With HSE06 + spin-orbit coupling, we obtain for holes in the valence band of Sr3GeS4 (space group Pmn2_1) a S (900 K, doping 1e+18 cm⁻³) of 645 μV K⁻¹, a S (900 K, doping 1e+19 cm⁻³) of 447 μV K⁻¹, a S (900 K, doping 1e+20 cm⁻³) of 252 μV K⁻¹ and a S (900 K, doping 1e+21 cm⁻³) of 88 μV K⁻¹.
Calculations on holes in the valence band of chlorspodiosite (Ca2PO4Cl) with HSE06 + spin-orbit coupling yield a maximum power factor divided by relaxation time at 300 K of 20 ×10¹⁰ W/(m K² s), a maximum power factor divided by relaxation time at 600 K of 32 ×10¹⁰ W/(m K² s) and a maximum power factor divided by relaxation time at 900 K of 38 ×10¹⁰ W/(m K² s).
With DFT (r2SCAN), we obtain for scottyite (Cu2BaSi2O7) a mean phonon frequency ⟨ω⟩ for Ba atoms of 89 1/cm, a mean phonon frequency ⟨ω⟩ for Cu atoms of 218 1/cm, a mean phonon frequency ⟨ω⟩ for Si atoms of 576 1/cm and a mean phonon frequency ⟨ω⟩ for O atoms of 491 1/cm.
Calculations on Ca4MgSi2N6 (space group Fddd) (at 300 K) with DFT (r2SCAN) yield a lattice thermal conductivity along the a axis within a single 100 nm grain of 4.8 W/m·K, an intragrain lattice thermal conductivity along b for a grain size of 100 nm of 2.5 W/m·K and a lattice thermal conductivity along the c axis within a single 100 nm grain of 2.3 W/m·K.
Calculations on Ga6La4O15 (space group Ima2) with DFT (r2SCAN) (remark: signs depend on the cell's orientation) yield an ionic part of the EO coefficient r42 of -2.02 pm/V, an ionic part of the EO coefficient r51 of 0.98 pm/V, an ionic part of the EO coefficient r13 of -0.49 pm/V, an ionic part of the EO coefficient r23 of -0.34 pm/V and an ionic part of the EO coefficient r33 of -0.13 pm/V.
Calculations on RhAg3F6 (space group C2/m) with DFT (r2SCAN) yield an electron–LO-phonon coupling constant αe of 2.80, an electron-polaron binding energy Eb of 76 meV, an electron polaron effective mass of 1.1 m_e, a valence-band Fröhlich constant of 7.47 and an effective longitudinal optical phonon frequency of 26 meV.
With DFT (r2SCAN), we obtain for BaPb2BrF5 (space group P4/nmm) a u_rms,∥c(F, 298 K) of 0.130 Å and a root-mean-square displacement of fluorine perpendicular to the c axis at 298 K of 0.132 Å.
With DFT (r2SCAN), we obtain for 21R-SiC (space group R3m) a strongest infrared line wavenumber of 800 1/cm, a maximum IR mode intensity of 1691 km/mol, a total integrated IR intensity of 2583 km/mol and a highest infrared-active longitudinal optical mode frequency of 978 1/cm. When SiC (zincblende, F-43m) is measured, the zone-centre LO phonon is 962 cm⁻¹ (298 K).
Calculations on FeCaP2O7 (space group P-1) with r2SCAN+U and HSE06 yield an ion-clamped dielectric constant of 2.84, an ionic part of the relative permittivity of 6.50, a n of 1.69, a birefringence of 0.026, a R (below Eg) of 0.065 and an optical polarizability of 11.5 Å³ per formula unit.
Calculations on In2Ba (space group Imma) with HSE06 + spin-orbit coupling yield an intrinsic a-axis conductivity per unit relaxation time (σa/τ) at T = 300 K of 140 ×10¹⁸ per Ω m s, an intrinsic a-axis conductivity per unit relaxation time (σa/τ) at T = 600 K of 150 ×10¹⁸ per Ω m s, an intrinsic a-axis conductivity per unit relaxation time (σa/τ) at T = 900 K of 150 ×10¹⁸ per Ω m s, a σb/τ (undoped, 300 K) of 64 ×10¹⁸ per Ω m s, a σb/τ (undoped, 600 K) of 67 ×10¹⁸ per Ω m s and a σb/τ (undoped, 900 K) of 70 ×10¹⁸ per Ω m s.
With DFT (r2SCAN), we obtain for Bi2SiO5 (space group Cmc2_1) (remark: signs depend on the cell's orientation) an electrooptic constant r23 of 8.55 pm/V, an electrooptic constant r33 of 7.63 pm/V, an electrooptic constant r42 of 6.89 pm/V, an electrooptic constant r13 of 2.03 pm/V and an electrooptic constant r51 of 0.27 pm/V.
Calculations on electrons as charge carriers in IrAsP (space group P2_1/c) with HSE06 + spin-orbit coupling yield a peak relaxation-time-normalized power factor at 300 K with S at least 100 μV K⁻¹ in absolute value of 4.5 ×10¹⁰ W/(m K² s).